{"compound": "monoclinic GaAlO3", "space_group": "C2/m", "system": "(001) surface, 5.6 Å film", "method": "HSE06@PBE", "electron affinity (EA) [eV]": 4.10}
{"compound": "(100) Si2CN4 surface", "space_group": "Aea2", "system": "8.3 Å slab", "method": "GGA-PBE", "electron affinity (EA) [eV]": 2.87}
{"compound": "(11-20) NiCdO2 surface", "space_group": "P3m1", "system": "8.1 Å slab", "method": "LDA", "average nearest-neighbor distance ⟨d_NN⟩ [Å]": 1.912, "z_max − z_min of the slab's atomic positions [Å]": 7.080, "closest atom–atom distance [Å]": 1.785}
{"compound": "AlCuPBr", "space_group": "R3m", "system": "isolated sheet, 2-layer stack", "method": "LDA", "remark": "doubtful", "vacuum work function [eV]": 4.60}
{"compound": "RhSi", "space_group": "P2_1/c", "method": "GGA-PBE", "density of states N(E) averaged over approximately E_F ± 0.4 eV [states/eV per atom]": 0.155}
{"compound": "In3P2As", "space_group": "C222_1", "method": "GGA-PBEsol", "remark": "doubtful: it includes the strain energy of another functional's geometry", "heat of formation [eV atom⁻¹]": -0.20}
{"compound": "Ni3Sn", "space_group": "P63/mmc", "system": "Pb substituting for Sn, 1 in 6", "method": "revTPSS", "remark": "doubtful: it includes the strain energy of another functional's geometry", "ΔE_sub [eV]": 1.49}
{"compound": "CuAu2", "space_group": "P-3m1", "system": "Zn substituting for Cu, substituted fraction x = 1/9", "method": "GGA-PBE", "ΔE_sub [eV]": -0.50}
{"compound": "(110) antifluorite K2O surface", "system": "6.7 Å slab", "method": "PBE+D3(BJ)", "valence band maximum below the vacuum level [eV]": 2.56}
{"compound": "Sn2Pt3PdTi4Si2", "space_group": "Cmm2", "method": "AM05", "orientationally averaged effective hole mass (harmonic average) [m_0]": 0.795}
{"compound": "Al6As4SbP", "space_group": "Cm", "method": "GGA-PBE", "closest atom–atom distance [Å]": 2.405}
{"compound": "MoN2", "space_group": "P6_3/mmc", "system": "vanadium substituting for Mo, substituted fraction x = 1/8", "method": "SCAN", "remark": "doubtful: it includes the strain energy of another functional's geometry", "ΔE_sub [eV]": -0.51}
{"compound": "Zr2Ti2C3N", "space_group": "R3m", "system": "Nb substituting for Ti (next to 6 C), 25% Nb", "method": "r²SCAN", "a-axis length [Å]": 3.206, "cell parameter along the c axis [Å]": 31.20, "average nearest-neighbor distance at the 6-coordinate dopant site [Å]": 2.254, "ΔV/V (per-atom volumes) [%]": 1.025}
{"compound": "(001) NbHf2N3 surface", "space_group": "Cmcm", "system": "4.5 Å slab", "method": "r2SCAN+rVV10", "density of states N(E) averaged over approximately E_F ± 0.2 eV [states/eV per atom]": 0.434}
{"compound": "SrLuCuS3", "space_group": "Cmcm", "system": "neutral Cu vacancy, 36-atom cell", "method": "WC", "theoretical largest spacing between adjacent energy levels near the Fermi level [eV]": 1.223, "theoretical energy separation between the highest filled and lowest empty states [eV]": 0.000}
{"compound": "(010) Al3GaN4 surface", "space_group": "Cm", "system": "6.3 Å slab", "method": "HSE06@PBE", "electron affinity (EA) [eV]": 2.94}
{"compound": "CsSbO2", "space_group": "C2/c", "method": "LDA", "remark": "doubtful: it includes the strain energy of another functional's geometry", "heat of formation [eV atom⁻¹]": -1.74}
{"compound": "Al6Sb5As", "space_group": "Pm", "system": "neutral Sb vacancy (site 4 of 5), 24-atom cell", "method": "HSE", "theoretical energy separation between the highest filled and lowest empty states [eV]": 0.000}
{"compound": "(001) TlNa surface", "space_group": "Fd-3m", "system": "11.2 Å slab", "method": "AM05", "remark": "doubtful: it includes the strain energy of another functional's geometry", "surface energy per unit area [J m⁻²]": 0.37}
{"compound": "Ti2BSn", "space_group": "P6_3/mmc", "system": "neutral B monovacancy, 32-atom supercell", "method": "SCAN", "density of states N(E) averaged over approximately E_F ± 0.4 eV [states/eV per atom]": 0.452}
{"compound": "NbTiN2", "space_group": "P4/mmm", "method": "GGA-PBEsol", "average volume per atom [Å³/atom]": 9.9}
{"compound": "ZrHfS2Se2", "space_group": "P3m1", "system": "As substituting for S (next to 3 Zr), substituted fraction x = 1/8", "method": "LDA", "remark": "doubtful", "net μ_spin per cell [μ_B]": 0.312, "max. atomic spin moment m_s [μ_B]": 0.057}
{"compound": "BaLaAl2Si2", "space_group": "P6/mmm", "system": "neutral Al vacancy, 36-atom cell", "method": "GGA-PBEsol", "mean radial shift ⟨Δr⟩ of the defect's first neighbours (negative if inward) [Å]": -0.173, "largest displacement of a host atom [Å]": 0.176}
{"compound": "beta-Ge3N4", "space_group": "P63/m", "method": "GGA-PBE", "a-axis length [Å]": 8.122, "cell parameter along the c axis [Å]": 3.111, "expt.": "a = 8.028, c = 3.077 Å (β)"}